Computed values

CuInSiS4 (I-4), on the lattice of CuInSiSe4 by HSE06 hybrid DFT => calculated band-gap energy 2.27 eV
PbSc3 (Pm-3m, no. 221) by HISS => calculated band-gap energy 0.00 eV